{"formula": "amorphous form of InGaZnO₄", "case": "Ga atom (neighbours O at 1.83, 1.84 and 1.86 Å; H at 1.60 Å; nearest metal Zn at 2.87 Å; 1.6 Å from the defect) at an O vacancy holding one H (charge +1; as H on metal; the missing O was bonded to 1 In, 1 Ga and 1 Zn; nearest metals Ga at 1.7 Å, Zn at 2.1 Å, In at 2.3 Å, Zn at 2.8 Å and Zn at 3.0 Å)", "xc": "LAK on r2SCAN geometries", "remark": "such values missed their lab check; a learned potential made the glass", "⁷¹Ga quadrupolar coupling constant C_Q [MHz]": -10.4, "quadrupolar asymmetry parameter ηQ": 0.82}